[r2SCAN on HSE06 geometries] β-Si₃N₄, Hf atom occupying a Si lattice site, charge -1, spin 1/2, about Cs symmetry, nucleus: Si with 4 N at 1.68 to 1.78 Å, 2.9 Å from the atom with the most spin, mean of 2 alike (remark: the isotropic part lacks core polarization): A_iso(²⁹Si) = -0.02 MHz, anisotropic part b of the silicon-29 hyperfine interaction (where A∥ = a + 2b) = -6.66 MHz
[r2SCAN on HSE06 geometries] diamond cubic Si [Fd-3m], interstitial Fe, charge +1, spin 3/2, about C3v symmetry, nucleus: Si with 4 Si at 2.36 to 2.42 Å and 1 Fe at 2.70 Å, 2.7 Å from the atom with the most spin, mean of 3 alike (remark: the isotropic part lacks core polarization): A_iso(²⁹Si) = -6.37 MHz, anisotropic part b of the silicon-29 hyperfine interaction (where A∥ = a + 2b) = -1.31 MHz
[DFT-HSE06] 4H-SiC [P63mc], W on Si's site, 4H polytype, charge +1, spin 1/2, on the quasi-cubic site of Si, about Cs symmetry, nucleus: Si with 4 C at 1.87 to 1.88 Å, 3.14 Å from the atom with the most spin, mean of 2 alike (remark: the isotropic part lacks core polarization): A_iso(²⁹Si) = -55.4 MHz, anisotropic part b of the silicon-29 hyperfine interaction (where A∥ = a + 2b) = -3.86 MHz
[PBEsol on HSE06 geometries] alpha-quartz SiO₂, Sn–vacancy complex (Sn(Si)–V(O)), charge +1, spin 1/2, about C1 symmetry, nucleus: Si with 4 O at 1.60 to 1.62 Å, 3.31 Å from the atom with the most spin (remark: this charge is never the stable one; the isotropic part lacks core polarization): A_iso(²⁹Si) = -26.0 MHz, anisotropic part b of the silicon-29 hyperfine interaction (where A∥ = a + 2b) = -2.15 MHz